## otherwise H-covered Si(001)-2×1, band of the Si-Cl stretch of Cl bonded to Si (mixed with the motion of the slab's own bonds; 2 modes per cell) at the reacting site after the step SiH2Cl2(g) → SiH2Cl* + Cl* (at the two atoms of one dimer (bare Si and bare Si)), 2.4 nm² cell
GGA-PBEsol results
remark: the product may have lower forms
mean length of the bonds involved in the stretch: 2.077 Å

## bare β-Si3N4(0001), band of the C-H stretch of CH2 bonded to C and N (the 3rd highest in wavenumber of 3 such; one mode per cell) at the reacting site after the step Hf(NEtMe)4 → Hf(NEtMe)3* + NEtMe*, 1.5 nm² cell
GGA-PBEsol results
remark: the product may have lower forms
mean length of the bonds involved in the stretch: 1.122 Å

## hydroxylated monoclinic ZrO2(-111) (bridging OH density 4.5 nm⁻²), band of the O-H stretch of OH bonded to two Zr (the higher in wavenumber of 2 such; one mode per cell) at the reacting site after the step O-H* + HfCl4 → O-HfCl3* + HCl, lateral cell size 1.3 nm²
rev-vdW-DF2 results
remark: the product may have lower forms
mean length of the bonds involved in the stretch: 0.975 Å

## otherwise clean GaN(10-10), band of the antisymmetric Ga-N stretch of NH bonded to three Ga (mixed with the skeletal bend at NH bonded to three Ga; one mode per cell) at the reacting site before the step H* + H* → H2(g) (at two bonded surface atoms (Ga-H and N-H)), lateral cell size 1.3 nm²
r2SCAN+rVV10 results
mean length of the bonds involved in the stretch: 1.972 Å
Cartesian IFC between the bonded atoms in the bond direction: 7.7 eV/Å²

## amorphous SiO2 surface with 4.1 fluorine atoms per square nanometer, band of the antisymmetric Si-F stretch of F bonded to Si (one mode per cell), lateral cell size 1.5 nm²
rev-vdW-DF2 results
remark: one small patch, and a learned potential made the glass
mean length of the bonds involved in the stretch: 1.581 Å

## a-Si2N2O with NH2, OH and NH surface densities of 1.7, 3.4 and 3.4 nm⁻², band of the Si-O stretch of OH bonded to Si (mixed with the motion of the slab's own bonds; the higher in wavenumber of 2 such; 3 modes per cell), lateral cell size 1.2 nm²
GGA-PBEsol results
remark: one small patch, and a learned potential made the glass
mean length of the bonds involved in the stretch: 1.633 Å

## Ge(100)-(2×1):H,OH (one of each per dimer, OH at the same end of every dimer in a row), band of the C-H stretch of CH2 bonded to C and N (the higher in wavenumber of 2 such; one mode per cell) at the reacting site after the step O-H* + Hf(NEtMe)4 → O-Hf(NEtMe)3* + HNEtMe, lateral cell size 1.3 nm²
GGA-PBEsol results
remark: the product may have lower forms
mean length of the bonds involved in the stretch: 1.108 Å

## bare Ru(0001), band of the O-H stretch of OH bonded to three Ru (one mode per cell) at the reacting site after the step H2O → OH* + H* (H2O dissociates at a bond to H), 1.0 nm² cell
GGA-PBEsol results
remark: the product may have lower forms
mean length of the bonds involved in the stretch: 0.974 Å

## hydroxylated (-111)-oriented monoclinic HfO2 surface with 2.3 × 10¹⁴ terminal and 2.3 × 10¹⁴ bridging OH per cm², band of the antisymmetric C-H stretch of CH3 bonded to O (6 modes per cell) at the reacting site after the step O-H* + Hf(OMe)4 → O-Hf(OMe)3* + MeOH, lateral cell size 1.3 nm²
GGA-PBEsol results
remark: the product may have lower forms
mean length of the bonds involved in the stretch: 1.106 Å

## TiN(111), with a full layer of O in the places of the next N, band of the symmetric Ti-O stretch of O bonded to three Ti (the highest in wavenumber of 3 such; one mode per cell), lateral cell size 0.9 nm²
rev-vdW-DF2 results
remark: an idealized termination
mean length of the bonds involved in the stretch: 1.963 Å

## hydroxylated (0001) surface of α-Al2O3 at a bridging OH coverage of 15.3 nm⁻², band of the C-H stretch of CH bonded to two C (the lower in wavenumber of 2 such; 2 modes per cell) at the reacting site after the step O-H* + Hf(MeCp)2Me(OMe) → O-Hf(MeCp)2(OMe)* + CH4, lateral cell size 1.4 nm²
rev-vdW-DF2 results
remark: the product may have lower forms
mean length of the bonds involved in the stretch: 1.093 Å